Q: What does HSE06 on r2SCAN geometries give for an In atom (neighbours O at 2.04, 2.06, 2.12 and 2.21 Å; H at 1.89 Å; nearest metal Zn at 3.01 Å; 1.89 Å from the defect) at interstitial H (charge 0; as H on metal; nearest metals Zn at 1.7 Å, In at 1.9 Å, In at 3.4 Å, In at 3.5 Å and Zn at 3.6 Å) in a-InGaZnO (In:Ga:Zn = 3:1:1) (remark: a learned potential made the glass; the structure isn't a minimum in HSE06; this form is never the stable one in HSE06)?
A: The s-projected atomic spin population (PAW sphere) is -0.004 electrons, the p component of the local spin magnetization in the PAW sphere is 0.012 electrons and the n_d↑ − n_d↓ in the atom's PAW sphere is 0.018 electrons.

Task: estimate the transition-state theory on rev-vdW-DF2//r2SCAN+rVV10 result for the reaction O-H* + MoO2Br2 → O-MoOBr2(OH)* on TiN(111), with a full layer of O in the places of the next N, and H on one O in three (0.93 nm² cell, gas at 10 Pa) (remark: this method missed its lab check on sticking probabilities).
Answer: common logarithm of the rate coefficient for the reverse process (per second) at 250 °C 12.5

Q: What does RPBE//rev-vdW-DF2 give for the reaction TiCpCl3* → Ti(cyclo[CCHCHCHCH])Cl3* + H* on Si-terminated C49-TiSi2(021) (axes a < c < b) (remark: this method puts whole depositions too far uphill)?
A: The reaction energy at infinite separation of the adsorbed species is -0.66 eV.

Task: estimate the PBE0-D3(BJ)//ωB97X-D3(BJ) result for the gas-phase reaction NH3 + Si(OCH3)(OSiH3)3 → Si(OH)(OSiH3)3 + CH3NH2 (second reactant: a molecular model of a methoxy group; surface modeled: silica) (remark: not checked against measurements).
Answer: activation enthalpy at 298 K relative to the separated reactants on the singlet surface 282.0 kJ mol⁻¹

Q: What does optB88-vdW//rev-vdW-DF2 give for Ru(dmbd)(CO)3 adsorbed on Ru(0001) precovered with 3.8 NH per nm² (1.59 nm² cell, dmbd: 2,3-dimethylbutadiene) (remark: the same calculation in rev-vdW-DF2 missed its lab check on clean surfaces; a ligand is bound by another atom than usual; an adsorbed state may be short-lived)?
A: The E_ads − E_ads(clean surface), positive if weaker is 0.64 eV.

Task: estimate the RPBE on rescaled rev-vdW-DF2 geometries result for substitutional B at the Mo site 5.0 Å below the Si-terminated (112) surface of tetragonal MoSi2 (structural relaxation displaces boron from the site) (remark: the same calculation in rev-vdW-DF2 missed its lab check on pure metals; metastable, as the impurity lies lower away from the site).
Answer: B-on-Mo defect formation energy E_f (chemical potentials: gas-phase BH3 − 3/2 H2 for B, elemental solid for Mo) 4.22 eV

Q: What does DFT-r2SCAN give for F replacing O next to a missing Sn atom in rutile SnO2 (q = -3) (remark: such values missed their lab check, which had only other elements)?
A: The initial-state shift in Sn 3d core-electron binding energy (ΔCEBE) from its perfect-crystal value, for a single atom 2.4 Å from the defect center is -1.03 eV, the initial-state shift in Sn 3d core-electron binding energy (ΔCEBE) from its perfect-crystal value, for a single atom 2.8 Å from the defect center is -0.58 eV, the initial-state shift in Sn 3d core-electron binding energy (ΔCEBE) from its perfect-crystal value, for a single atom 3.5 Å from the defect center is -1.17 eV, the initial-state shift in Sn 3d core-electron binding energy (ΔCEBE) from its perfect-crystal value, for a single atom 4.0 Å from the defect center is -1.69 eV and the initial-state shift in Sn 3d core-electron binding energy (ΔCEBE) from its perfect-crystal value, for a single atom 4.7 Å from the defect center is -1.20 eV.

Task: estimate the optB88-vdW//r2SCAN+rVV10 result for MoCl5 adsorbed on AlN(0001), with NH2 on three in four of the top Al atoms and NH3 on the rest (1.00 nm² cell) (remark: not checked against measurements; includes a surface proton's move; the polar slab has an unscreened field).
Answer: molecular adsorption energy (negative if bound) -1.27 eV

Task: estimate the ωB97M-V//ωB97X-D3(BJ) result for the gas-phase oxidative addition of NH3 to Pt(CH3)2 to form PtH(CH3)2(NH2).
Answer: Eckart tunnelling factor κ at 100 °C for the highest TS 1.8, Eckart tunnelling factor κ at 200 °C for the highest TS 1.4, Eckart tunnelling factor κ at 300 °C for the highest TS 1.3 and Eckart tunnelling factor κ at 400 °C for the highest TS 1.2

Task: estimate the HSE06-D3(BJ)//r2SCAN+rVV10 result for the reaction HfCl4 → HfCl3* + Cl* on amorphous TiO2 film surface with an areal OH density of 4.1/nm² (1.46 nm² of surface per supercell) (remark: r2SCAN+rVV10 missed its lab check on barriers; one patch of a glass that a learned potential made).
Answer: activation barrier from the adsorbed state 0.79 eV and ΔE_TS (vs. separated reactants) -1.56 eV

Q: What does transition-state theory on r2SCAN+rVV10 give for the reaction MoCl5 → MoCl4* + Cl* at a full inhibitor layer of acetylacetone (enol) (bound by Hacac → C5H7O2* + ½ H2; 2.7 per nm²), less one molecule per cell, on Co(0001) (clean surface) (1.47 nm² supercell, gas pressure 10 Pa) (remark: not checked against measurements; the product can fall back, so it assumes a further step that takes 1 s; with estimated vibrations)?
A: The log₁₀ of the net reaction rate per surface site (s⁻¹) at 250 °C, side reactions ignored is -2.9, the log₁₀ of the net reaction rate per surface site (s⁻¹) at 400 °C, side reactions ignored is -2.3 and the log₁₀ of the net reaction rate per surface site (s⁻¹) at 550 °C, side reactions ignored is -1.8.

Task: estimate the RPBE on rescaled rev-vdW-DF2 geometries result for N in place of one Al atom in the top plane of the Al/Ni-terminated NiAl(110) surface (N relaxes off the site) (remark: the same calculation in rev-vdW-DF2 missed its lab check on pure metals).
Answer: N-on-Al defect formation energy E_f (chemical potentials: gas-phase NH3 − 3/2 H2 for N, elemental solid for Al) 3.02 eV and ΔE_seg (this site minus the equivalent site at 4.2 Å depth) -1.55 eV

Q: What does DFT-r2SCAN give for an O atom (bonded to 3 In and 1 Zn at 2.02 to 2.35 Å) in amorphous InGaZnO4 generated with a cooling rate of 3 K/ps (pristine, quenched model 1) (remark: such values missed their lab check; a learned potential made the glass)?
A: The ¹⁷O quadrupole coupling C_Q (eQV_zz/h) is -1.88 MHz and the quadrupolar asymmetry is 0.18.

Task: estimate the PBEsol on rescaled r2SCAN geometries result for a freestanding 1.1 nm (111) film of cubic Rh (Fm-3m) (slab of 5 atomic layers, ordered N adlayer (8 atoms/nm²) on the top surface, 300 K, transport along [1-21]) (remark: not checked against measurements; functionals differ widely on its moments).
Answer: conductance per unit width in the ballistic limit (Fermi energy shifted by -0.2 eV) 22.0 G₀/nm, conductance per unit width in the ballistic limit (Fermi energy shifted by -0.1 eV) 23.5 G₀/nm, conductance per unit width in the ballistic limit (Fermi energy shifted by +0.1 eV) 21.1 G₀/nm and conductance per unit width in the ballistic limit (Fermi energy shifted by +0.2 eV) 20.7 G₀/nm

Q: What does transition-state theory on r2SCAN+rVV10 give for the reaction [CHO2]* + Hf(NMe2)4 → NMe2* + [CHO2]Hf(NMe2)3* (Hf(NMe2)4 = tetrakis(dimethylamido)hafnium) at a full inhibitor layer of HCOOH (bound by HCOOH → CHO2* + ½ H2; 6.7 per nm²) on Cu(111) (clean surface) (1.48 nm² supercell, gas pressure 10 Pa) (remark: not checked against measurements; a by-product's leaving isn't counted; from a constrained structure, not a true saddle; other bonds change too; the product can fall back, so it assumes a further step that takes 1 s; with estimated vibrations)?
A: The log₁₀ of the net reaction rate per surface site (s⁻¹) at 150 °C, side reactions ignored is -9.2, the log₁₀ of the net reaction rate per surface site (s⁻¹) at 250 °C, side reactions ignored is -8.5 and the log₁₀ of the net reaction rate per surface site (s⁻¹) at 350 °C, side reactions ignored is -9.2.

Task: estimate the ωB97M-V/C-PCM//B3LYP-D4 result for the aqueous cleavage of the Ge-Si bond of GeH2(SiH3)-SiH3 (a cluster model of SiGe) by HO2⁻ (keeping its O-O bond) (3 further explicit waters, etchant at 1 mol/L, direct path with no adduct) (remark: this method missed its lab check; rough, as its top isn't a saddle; ωB97M-V's barriers for Ge and SiGe are far above those from measured etch rates).
Answer: effective activation Gibbs energy at 25 °C (maximum rise above the lowest preceding minimum, reactants included) 112.1 kJ mol⁻¹ and log10 of the reaction rate per bond in 1/s from the Eyring equation at 25 °C with 1 M etchant -6.8

Q: What does DFT-r2SCAN give for fluorite-type PtIn2 (relaxed using the r2SCAN functional)?
A: The areal ballistic conductance for transport normal to the (001) plane is 0.798 ×10¹⁵ S/m², the areal ballistic conductance for transport normal to the (110) plane is 0.764 ×10¹⁵ S/m² and the areal ballistic conductance for transport normal to the (111) plane is 0.803 ×10¹⁵ S/m².

Q: What does r2SCAN on r2SCAN+rVV10 geometries give for a t-HfO2 (101) slab in vacuum (P42/nmc, 6 cation layers) (indexed on a 3.6 × 3.6 × 5.2 Å cell, bare, doped with 1 La for Hf and 1 interstitial H per 45 Å² cell, dopants in the outermost cation layer) (remark: the same calculation in r2SCAN+rVV10 missed its lab check; the doped film is only metastable; the doped film is only metastable with the dopants in the middle)?
A: The relative energy of La at this site vs. the film center (negative if more stable here) is -3.038 eV per La.

Q: What does PBEsol on r2SCAN+rVV10 geometries give for neodymium substituted for lithium at the 180° domain wall on the (11-20) plane of LiNbO3 (space group R3c) (for the Y wall, with a charge-+2 defect at (0.25, 0.25, 0.25) in rhombohedral coordinates of the non-polar parent and a wall defect density of 1 per 82 Å²) (remark: not checked against measurements; uncorrected for its images' field, which can attract the wall)?
A: The trapping energy of the defect at the domain wall, positive if attractive is 0.063 eV and the abs(E_domain 1 − E_domain 2) of the defect is 0.001 eV.

Task: estimate the r2SCAN molecular dynamics result for one impact of a neutral 14.3 eV Xe atom on adsorbate-free Pt(111) (impact at 45° to the surface normal on a slab at 0 K, incoming line at perpendicular distances of 1.53 and 1.54 Å from two uppermost Pt atoms, depth positive below the highest host atom and negative above) (remark: one trajectory, not a mean).
Answer: depth of the incident particle at 1.3 fs -4.37 Å, depth of the incident particle at 16.5 fs -3.87 Å, depth of the incident particle at 30.6 fs -3.41 Å, depth of the incident particle at 44.8 fs -2.95 Å, depth of the incident particle at 59 fs -2.49 Å and depth of the incident particle at 73.6 fs -2.05 Å

Q: What does DD-RSH-CAM give for H at an interstitial site in rhombohedral Bi2Te3 (R-3m) (remark: a lower state may be missing; spin-orbit coupling matters here, and is left out; this method missed its lab check)?
A: The trap level E_t − E_v (+/-) is 0.54 eV and the trap depth E_c − E_t (+/-) is 0.16 eV.

Q: What does ωB97M-V//ωB97X-D3(BJ) give for the gas-phase dissociation ZrMeF2⁻ → ZrMeF⁻ + F (remark: not checked against measurements)?
A: The dissociation energy at 0 K is 6.89 eV.

Q: What does ωB97M-V/SMD//B3LYP-D4 with no outer waters give for aqueous [Co(OH)3(H2O)3] (octahedral, singlet)?
A: The IAO-derived charge on the cobalt atom is 1.44 e, the average net charge per OH⁻ ligand from IAO population analysis is -0.61 e, the mean q_IAO per H₂O ligand is 0.13 e and the most positive IAO partial charge among the hydrogen atoms is 0.435 e.

Task: estimate the PBE0-D3(BJ)/SMD//B3LYP-D4 result for the splitting of the Si–Si bond of the SiGe model cluster SiH2(OH)-Si(SiH3)(GeH3)2 with water as both reactant and solvent (+3 explicit H2O, pure H2O, associative, not the lowest path found) (remark: this method missed its lab check).
Answer: effective activation Gibbs energy at 25 °C (maximum rise above the lowest preceding minimum, reactants included) 82.2 kJ mol⁻¹

Q: What does DFT-r2SCAN give for an O atom (neighbours In at 2.09 Å (which has 4 O), In at 2.31 Å (4 O), In at 2.31 Å (6 O), In at 2.43 Å (6 O); 2.53 Å from the defect) at an O vacancy holding one H (charge +1; as H on metal; the missing O was bonded to 2 In and 2 Zn; nearest metals Zn at 1.9 Å, In at 2.0 Å, In at 2.2 Å, Zn at 2.4 Å and Zn at 3.0 Å) in amorphous In-Ga-Zn oxide (In:Ga:Zn = 5:1:6) (remark: not checked against measurements; a learned potential made the glass; without the cell's charged background, about 0.2 eV higher per unit of positive charge; with the core hole its sign may differ)?
A: The initial-state contribution to the O 1s binding energy shift from the average over O atoms in the defect-free film is 0.43 eV and the O 1s BE shift (initial state only, same atom, defective minus pristine) is 0.66 eV.

Q: What does transition-state theory on r2SCAN-D4//PBE0-D3(BJ) with Lindemann falloff give for the gas-phase reaction Zr(N(CH3)2)4 → ZrH(N(CH3)2)3 + CH3NCH2 (remark: the same calculation in ωB97M-V missed its lab check on main-group rates; the saddle lies below the separated products)?
A: The log10 of the rate constant in s⁻¹ at 300 °C in 100 Pa of N2 is -3.4.

Q: What does CCSD(T)//PBE0-D3(BJ) give for the gas-phase reaction GeH3Ph → GeH2 + C6H6 (remark: not checked against measurements)?
A: The reaction enthalpy change, ΔH_rxn (298 K) is 136.5 kJ mol⁻¹.

Task: estimate the ωB97M-V/SMD//B3LYP-D4 result for Si–O bond cleavage in Si(OH)F2-OSiH3 (a cluster model of SiO2) by H2SO4 in aqueous solution (with 3 extra water molecules treated explicitly, 1 mol L⁻¹ preassembled etchant, via an associative pathway) (remark: this method missed its lab check).
Answer: gas-phase electronic component of the free-energy barrier at 25 °C -64.5 kJ mol⁻¹, implicit solvation term in ΔG‡ (25 °C) 64.0 kJ mol⁻¹, contribution of the zero-point energy change to the free energy of activation at 25 °C 11.4 kJ mol⁻¹, thermal enthalpy correction to ΔG‡ (excluding ZPE) at 25 °C -1.9 kJ mol⁻¹ and entropy term (-TΔS) of the free energy barrier at 25 °C 60.6 kJ mol⁻¹

Task: estimate the LAK on r2SCAN geometries result for an In atom (with a share of the trapped electrons; neighbours O at 2.04, 2.11 and 2.16 Å; nearest metal In at 2.84 Å; 3.18 Å from the defect) at interstitial H (charge -1; as a hydroxyl; nearest metals In at 2.6 Å, In at 2.6 Å, In at 2.7 Å, Ga at 2.8 Å and Ga at 2.9 Å) in amorphous In-Ga mixed oxide with a molar In-to-Ga ratio of 3:1 (remark: such values missed their lab check, which had only other elements; a learned potential made the glass; it may ionize in a larger cell; metals trap two of the electrons, and in HSE06 such forms are almost never as stable as charge +1).
Answer: QCC C_Q for In-115 292 MHz and quadrupolar asymmetry 0.51

Task: estimate the ωB97M-V//ωB97X-D3(BJ) result for the gas-phase dissociation TiH2F2⁻ → TiH2F + F⁻ (remark: not checked against measurements; an electronic state is unsure).
Answer: dissociation energy at 0 K 4.48 eV

Task: estimate the DFT-r2SCAN result for a Ga atom (bonded to 4 O; 4.00 Å from the defect) at interstitial H (charge -1; as H on metal; nearest metals Ga at 1.6 Å, Ga at 2.4 Å, Zn at 2.5 Å, Zn at 3.0 Å and In at 3.5 Å) in amorphous In-Ga-Zn oxide (In:Ga:Zn = 2:2:1) (remark: not checked against measurements; a learned potential made the glass; usually not the lowest form at this charge; includes a lasting rearrangement of the glass; without the cell's charged background, about 0.2 eV higher per unit of positive charge; with the core hole its sign may differ).
Answer: initial-state contribution to the Ga 1s binding energy shift from the average over Ga atoms in the defect-free film 0.05 eV and Ga 1s BE shift (initial state only, same atom, defective minus pristine) 0.04 eV

Task: estimate the ωB97M-V//ωB97X-D3(BJ) result for the gas-phase dissociative electron attachment e⁻ + Rh(C5Me5)(CO)2 → Rh(C5Me5)(CO)⁻ + CO (remark: not checked against measurements).
Answer: minimum energy thermochemically required for the reaction at 0 K 0.93 eV